DFT results

* L12 TaCo3 in Pm-3m, (111) surface, 4.1 Å film: DFT-PBEsol DOS within ~0.2 eV of EF 1.910 states/eV per atom
* Zr2CN in R-3m, (10-10) surface, 3.8 Å film: DFT-PBEsol DOS within ~0.2 eV of EF 0.386 states/eV per atom
* hexagonal CuZn3 in P63/mmc, hexagonal: DFT-PBE DOS within ~0.2 eV of EF 0.216 states/eV per atom
* hexagonal RhCo(11-20) in P-6m2, hexagonal, d_slab = 3.9 Å: DFT-PBEsol DOS within ~0.2 eV of EF 1.457 states/eV per atom, electron spin polarization in an energy window around EF -12.64 %, largest single-site spin moment (m_max) 1.978 μB
* Li2AuP in P63/mmc, (0001) surface, 15.6 Å film: DFT-PBEsol DOS within ~0.2 eV of EF 0.075 states/eV per atom
* rhombohedral Li6AgZn(10-10) in R-3m, rhombohedral, d_slab = 6.5 Å: DFT-PBE DOS within ~0.2 eV of EF 0.386 states/eV per atom
* NiAs-type SnCu in P63/mmc, (10-10) surface, 7.1 Å film: DFT-PBEsol DOS within ~0.2 eV of EF 0.494 states/eV per atom
* trigonal GeSi2C2Sn(11-20) in P3m1, trigonal, d_slab = 5.2 Å: DFT-PBEsol DOS within ~0.2 eV of EF 0.318 states/eV per atom
* tetragonal Fe2PCl in P4mm, tetragonal, freestanding sheet, 1-layer-thick film: r2SCAN+rVV10 (remark: doubtful) DOS within ~0.2 eV of EF 0.593 states/eV per atom
* C54 TiSi2 in Fddd, (010) surface, 10.2 Å film: DFT (LDA) DOS within ~0.2 eV of EF 0.534 states/eV per atom
* orthorhombic TiNiSi2(100) in Pmn21, orthorhombic, d_slab = 5.7 Å: DFT-PBEsol DOS within ~0.2 eV of EF 0.720 states/eV per atom
* orthorhombic ordered ThSi0.5Ge0.5(010) in Pmc21, orthorhombic, d_slab = 11.7 Å: DFT-PBEsol DOS within ~0.2 eV of EF 0.908 states/eV per atom